First-principles data

S-decorated bcc Mo Σ11(332)[1-10] symmetric tilt GB, interstitial solute, areal density 1.07 nm⁻² by LAK + Landauer transport (remark: the same calculation in r2SCAN missed its lab check on pure metals' clean boundaries; may not be converged) => solute-induced increase in specific grain boundary resistance 0.005 fΩ m², Sharvin-corrected specific resistance 0.962 fΩ m², average electron reflection coefficient 52.7 %, Landauer–Büttiker conductance per unit area 0.5478 ×10¹⁵ S/m²
substitutional Cl on Al sites at the Σ3 (111)[1-10] STGB in CsCl-structured NiAl, 7.04 solute atoms/nm² by PBEsol + Landauer transport (remark: the same calculation in r2SCAN missed its lab check on pure metals' clean boundaries; the solute changed the boundary's structure; the solute may have parted the grains; may not be converged) => solute-induced increase in specific grain boundary resistance 4.55 fΩ m², Sharvin-corrected specific resistance 5.23 fΩ m², average electron reflection coefficient 85.0 %, Landauer–Büttiker conductance per unit area 0.1626 ×10¹⁵ S/m²